{"formula": "rhombohedral In4Ga2AlAs7", "sg": "#160", "case": "neutral missing In atom (site 3 of 4), calculated in a cell of 56 atoms", "xc": "DFT-HSE06", "calculated widest gap in the density of states around EF [eV]": 0.341, "calculated E_LUMO − E_HOMO [eV]": 0.000}
{"formula": "monoclinic Zr2AuC", "sg": "#11", "case": "neutral missing Au atom, calculated in a cell of 32 atoms", "xc": "vdW-DF3-opt1", "near-Fermi-level density of states (DOS, window half-width ≈ 0.4 eV) [states/eV per atom]": 0.616}
{"formula": "tetragonal Ag2Cu3", "sg": "#84", "case": "Mn dopant on a Cu site (next to 6 Ag and 6 Cu), 1 of 18 replaced", "xc": "DFT-PBEsol", "lattice parameter a [Å]": 5.958, "c [Å]": 3.836, "doped-site bond distance d_avg, averaged over the 12 nearest neighbours [Å]": 2.699, "relative change in mean atomic volume [%]": 0.693}
{"formula": "(001) monoclinic VTaO4 surface", "sg": "#14", "case": "5.0 Å slab", "xc": "DFT-PBEsol", "near-Fermi-level density of states (DOS, window half-width ≈ 0.2 eV) [states/eV per atom]": 0.204, "spin polarization near the Fermi level [%]": 99.97, "maximum site-projected spin moment [Bohr magnetons]": 1.392}
{"formula": "SbTeI", "sg": "C2/m", "case": "neutral Sb interstitial, 36-atom cell", "xc": "HSE06+D3(BJ)", "calculated widest gap in the density of states around EF [eV]": 0.665, "calculated E_LUMO − E_HOMO [eV]": 0.000, "measured": "undoped SbTeI (phase not stated): optical gap 1.28 eV (in the basal plane, E perpendicular to c)"}
{"formula": "monoclinic Sb2Si2O7", "sg": "#12", "xc": "DFT-PBEsol", "remark": "doubtful: it relaxed to a cell whose proportions differ from the given one's by over 8%", "average electronic part of the relative permittivity": 4.440, "static refractive index n(0) averaged over directions": 2.107}
{"formula": "GdCo2B2", "case": "(101) slab, thickness ~10 Å, Ir replacing the outermost Co atoms", "xc": "DFT-HSE06", "net magnetization [μB per atom]": 1.4}
{"formula": "(110) cubic Cs2InCrI6 surface", "sg": "#225", "case": "12.5 Å slab", "xc": "DFT-r2SCAN", "remark": "not the ground state", "conduction band minimum below the vacuum level [eV]": 5.2}
{"formula": "monoclinic InVO4", "sg": "#12", "case": "Sb dopant on an In site (site 1 of 2), 1 of 4 replaced", "xc": "DFT-PBEsol", "substitution energy [eV]": 1.2}
{"formula": "pyrochlore Sc2Si2O7", "sg": "#227", "xc": "DFT-PBEsol", "bulk elastic modulus [GPa]": 256}
{"formula": "tetragonal CaYSe2", "sg": "#123", "xc": "MS2", "near-Fermi-level density of states (DOS, window half-width ≈ 0.4 eV) [states/eV per atom]": 0.306}
{"formula": "cubic MnRhCoGa", "sg": "#216", "case": "Fe dopant on a Mn site, 1 of 8 replaced", "xc": "DFT-r2SCAN", "near-Fermi-level density of states (DOS, window half-width ≈ 0.4 eV) [states/eV per atom]": 0.601, "spin polarization near the Fermi level [%]": -2.09, "net magnetic moment of the simulation cell (spin only) [Bohr magnetons]": 36.79, "maximum site-projected spin moment [Bohr magnetons]": 3.514}